Simulation summary

Within RPA+rSE@PBEsol//r²SCAN+rVV10, HF adsorbed on α-cristobalite SiO2(101) with 2.4 OSiMe3 and 2.4 OH per nm² (coverage 0.61 per nm², intact) (remark: not checked against measurements; one of several forms of this termination) is found to have an adsorption energy (negative if bound) of -0.61 eV.